Computed values

crystal  symmetry  system  theory  isotropic ¹³C hyperfine coupling constant [MHz]  dipolar part of the ¹³C hyperfine interaction, (A∥ − A_iso)/2 [MHz]  net unpaired spin inside the atomic Voronoi polyhedron [electrons]
4H-SiC  P63mc  Sc on Si's site next to interstitial C, 4H polytype, charge 0, spin 1/2, on the quasi-cubic site of Si, about Cs symmetry, nucleus: C with 3 Si at 1.81 to 1.83 Å and 1 Sc at 2.11 Å, 3.03 Å from the atom with the most spin  DD-PBE0 on HSE06 geometries  5.38  3.81  0.036